{"formula": "In2TeSe", "sg": "R3m", "xc": "HSE06", "calculated smallest direct gap [eV]": 0.701}
{"formula": "silver cobaltite (AgCoO2)", "sg": "R-3m", "case": "(11-20) surface, film 8.5 angstroms in thickness", "xc": "r2SCAN0", "remark": "doubtful: the step to a band edge, which was taken from another method's bands, may not hold here", "calculated smallest direct gap [eV]": 3.170}
{"formula": "zinc-blende tin monocarbide", "sg": "F-43m", "xc": "MS2", "calculated smallest direct gap [eV]": 0.740}
{"formula": "yttrium(III) fluoride (YF3)", "sg": "P-3m1", "case": "(10-10) surface, film 13.6 angstroms in thickness", "xc": "PBE0@PBE", "calculated smallest direct gap [eV]": 10.31}